crystal, space group, case, functional, relaxation volume (far from the fault) [Å³]
Ag, "Fm-3m, No. 225", Hf replacing Ag at the coherent twin interface with (111) twin plane, r2SCAN (VASP), -2.8